Simulation summary

gaseous SiMe3(OAc) (name: (acetato)trimethylsilane) was studied in ωB97X-D3(BJ), where its largest C-Si-O angle equals 152 degrees and its O-Si-O angle equals 50 degrees.